crystal  symmetry  theory  shear modulus [GPa]  Young's modulus [GPa]
Ba₂CoGe₂O₇  #15  r2SCAN+U  29  77
Th2Mn2Co15  R-3m  DFT (r2SCAN)  45  122
Zn₃MnFe₈O₁₆  #115  r2SCAN+U  72  192
HfZr₃C₄  #221  DFT (r2SCAN)  177  425